{"formula": "hexagonal MoC", "sg": "P-6m2", "case": "substitutional Rh on the Mo site, chemical-potential range limited by precipitation of the pure elements or by vacancies forming spontaneously, without other compounds as competing phases", "xc": "RPBE on r2SCAN geometries", "remark": "not checked against measurements", "defect formation energy of dissolved Rh, Mo-rich chemical potentials, bulk Rh reference [eV]": 1.74, "defect formation energy of dissolved Rh, C-rich chemical potentials, bulk Rh reference [eV]": 1.37}
{"formula": "interstitial Ag in a-SiN:H with 20 at.% H", "case": "q = +2 e, Fermi level in mid-gap, arithmetic mean over the global-minimum sites of the cells", "xc": "r2SCAN+rVV10 on r2SCAN geometries", "remark": "not checked against measurements; the glass is a bond-switching model; charge or spin leaves the guest in some cells; the glass settled further in some cells; the guest binds to a flaw of the glass in some cells", "insertion energy relative to bulk Ag [eV]": 4.01, "incorporation energy relative to an isolated Ag atom [eV]": 0.84}
{"formula": "orthorhombic IrSi", "sg": "Pnma", "case": "substitutional Nb on the Si site", "xc": "RPBE on r2SCAN geometries", "remark": "not checked against measurements", "heat of solution of niobium (references: bulk Nb and bulk Si) [eV]": 1.33}
{"formula": "an extra Ir atom in amorphous Si2N2O", "case": "charge 0, mean over cells' lowest sites", "xc": "r²SCAN", "remark": "not checked against measurements; a learned potential made the glass; the guest binds to a flaw of the glass in some cells", "insertion energy relative to bulk Ir [eV]": 2.35, "incorporation energy relative to an isolated Ir atom [eV]": -4.76}
{"formula": "trigonal Ta2N", "sg": "P-31m", "case": "Mg in an interstitial position", "xc": "RPBE on r2SCAN geometries", "remark": "not checked against measurements", "heat of solution of Mg from bulk magnesium [eV]": 7.98}
{"formula": "cubic PtAl2", "sg": "Fm-3m", "case": "substitutional Hf on the Pt site, chemical-potential range limited by precipitation of the pure elements or by vacancies forming spontaneously, without other compounds as competing phases", "xc": "optB86b-vdW on r2SCAN geometries", "remark": "not checked against measurements", "defect formation energy of dissolved Hf, Pt-rich chemical potentials, bulk Hf reference [eV]": 4.59, "defect formation energy of dissolved Hf, Al-rich chemical potentials, bulk Hf reference [eV]": 1.94}
{"formula": "tetragonal TiAl3", "sg": "I4/mmm", "case": "substitutional Cr on the Ti site", "xc": "PBEsol on r2SCAN geometries", "remark": "not checked against measurements", "heat of solution of chromium (references: bulk Cr and bulk Ti) [eV]": 1.22}
{"formula": "hexagonal NbN", "sg": "P-6m2", "case": "substitutional Ge on the N site", "xc": "PBEsol on r2SCAN geometries", "remark": "not checked against measurements", "solution energy of Ge relative to bulk Ge and N2 [eV]": 6.40}
{"formula": "hexagonal HfB2", "sg": "P6/mmm", "case": "substitutional Sn on the B site", "xc": "RPBE on r2SCAN geometries", "remark": "not checked against measurements; may not be converged with the cell's size", "heat of solution of tin (references: bulk Sn and bulk B) [eV]": 7.95}
{"formula": "hexagonal Ti2AlN", "sg": "P63/mmc", "case": "F in an interstitial position, lowest-energy site, F coordinated by 3 Al and 2 Ti, relative to gas-phase F2", "xc": "r2SCAN+rVV10 on rescaled r2SCAN geometries", "remark": "not checked against measurements", "energy of solution ΔE_sol (ZPE not included) [eV]": -2.77, "dissolution energy with r2SCAN zero-point correction [eV]": -2.75}
{"formula": "amorphous Y2Si2O7", "case": "one N2 molecule, at one cell's lowest site, centred 2.39 Å from the nearest atom of the undisturbed glass, closest contact N to O 2.54 Å", "xc": "r2SCAN on r2SCAN+rVV10 geometries", "remark": "not checked against measurements; a learned potential made the glass", "energy of solution from the gas phase (negative if energetically favourable) [eV]": 0.83}
{"formula": "trigonal W2C", "sg": "P-31m", "case": "substitutional Zr on the W site, chemical-potential range limited by precipitation of the pure elements or by vacancies forming spontaneously, without other compounds as competing phases", "xc": "r²SCAN", "remark": "not checked against measurements", "defect formation energy of dissolved Zr, W-rich chemical potentials, bulk Zr reference [eV]": -1.37, "defect formation energy of dissolved Zr, C-rich chemical potentials, bulk Zr reference [eV]": -1.41}
{"formula": "ZrSi2", "sg": "Cmcm", "case": "interstitial S, most stable site, S taken from S2 gas", "xc": "PBEsol on rescaled r2SCAN geometries", "remark": "not checked against measurements", "energy of solution ΔE_sol (ZPE not included) [eV]": 2.29, "dissolution energy with r2SCAN zero-point correction [eV]": 2.31}
{"formula": "WN", "sg": "Pm-3m", "case": "interstitial Br, most stable site, Br takes a site of N and pushes that atom out, Br next to 3 W and 7 N, host N/W displaced off the lattice sites, Br taken from Br2 gas", "xc": "r²SCAN", "remark": "not checked against measurements; the lowest interstitial has a host atom off its site, which may take a high barrier to reach; in the undisturbed crystal it would dissolve less, bind to vacancies much more strongly and perhaps move faster; the small cell strains the interstitial, raising its energy", "energy of solution ΔE_sol (ZPE not included) [eV]": 5.29, "ZPE-corrected solution energy [eV]": 5.32}
{"formula": "palladium interstitial in amorphous HfO2", "case": "q = +2 e, Fermi level in mid-gap, arithmetic mean over the global-minimum sites of the cells", "xc": "HSE06 on r2SCAN geometries", "remark": "not checked against measurements; a learned potential made the glass; the glass settled further in some cells", "incorporation energy relative to an isolated Pd atom [eV]": -0.95}
{"formula": "hexagonal VSi2", "sg": "P6222", "case": "P bound to the Si vacancy, P adjacent to 5 V and 9 Si, including the cost of creating the vacancy, PH3 as P source with H2 as by-product, elemental reservoir for the removed Si", "xc": "RPBE on rescaled r2SCAN geometries", "remark": "not checked against measurements", "energy of solution ΔE_sol (ZPE not included) [eV]": 0.13, "dissolution energy with r2SCAN zero-point correction [eV]": -0.05}
{"formula": "glassy TiO2", "case": "one N2 molecule, most stable location in one simulation box, center-to-nearest-atom distance in undisturbed glass: 2.21 Å, shortest contact: N···O 2.34 Å", "xc": "rev-vdW-DF2 on r2SCAN+rVV10 geometries", "remark": "not checked against measurements; a learned potential made the glass", "energy of solution from the gas phase (negative if energetically favourable) [eV]": 1.23}
{"formula": "zinc interstitial in amorphous Pd80Si20", "case": "seeded in the largest open-volume sites and relaxed, site-averaged", "xc": "RPBE on r2SCAN geometries", "remark": "not checked against measurements; a learned potential made the glass", "insertion energy relative to bulk Zn [eV]": -0.37, "solution energy at the easiest hop's saddle against bulk Zn [eV]": 0.30}
{"formula": "IrO2", "sg": "P42/mnm", "case": "Y on Ir's site, rich limits set by the pure elements or spontaneous vacancies, ignoring other compounds", "xc": "r²SCAN", "remark": "not checked against measurements", "defect formation energy of dissolved Y, Ir-rich chemical potentials, bulk Y reference [eV]": -5.71, "defect formation energy of dissolved Y, O-rich chemical potentials, bulk Y reference [eV]": -8.57}
{"formula": "amorphous SiOₓ with x = 1.5 (modelled as Si44O66)", "case": "one HF molecule, at one cell's lowest site, centred 2.42 Å from the nearest atom of the undisturbed glass, closest contact H to O 1.48 Å", "xc": "r2SCAN on r2SCAN+rVV10 geometries", "remark": "not checked against measurements; the glass is a bond-switching model", "energy of solution from the gas phase (negative if energetically favourable) [eV]": -0.47}
{"formula": "Ni3Si", "sg": "Pm-3m", "case": "Y on Si's site, rich limits set by the pure elements or spontaneous vacancies, ignoring other compounds", "xc": "optB86b-vdW on r2SCAN geometries", "remark": "not checked against measurements", "defect formation energy of dissolved Y, Ni-rich chemical potentials, bulk Y reference [eV]": -0.04, "defect formation energy of dissolved Y, Si-rich chemical potentials, bulk Y reference [eV]": 1.77}
{"formula": "tetragonal MoSi2", "sg": "I4/mmm", "case": "substitutional Zr on the Mo site, chemical-potential range limited by precipitation of the pure elements or by vacancies forming spontaneously, without other compounds as competing phases", "xc": "optB86b-vdW on r2SCAN geometries", "remark": "not checked against measurements; may not be converged with the cell's size", "defect formation energy of dissolved Zr, Mo-rich chemical potentials, bulk Zr reference [eV]": 0.95, "defect formation energy of dissolved Zr, Si-rich chemical potentials, bulk Zr reference [eV]": -0.42}
{"formula": "Ti", "sg": "P63/mmc", "case": "Ir on Ti's site", "xc": "r²SCAN", "remark": "not checked against measurements", "heat of solution of Ir from bulk iridium [eV]": -1.30}
{"formula": "hexagonal V2AlC", "sg": "P63/mmc", "case": "substitutional Rh on the Al site", "xc": "RPBE on r2SCAN geometries", "remark": "not checked against measurements", "heat of solution of rhodium (references: bulk Rh and bulk Al) [eV]": 0.05}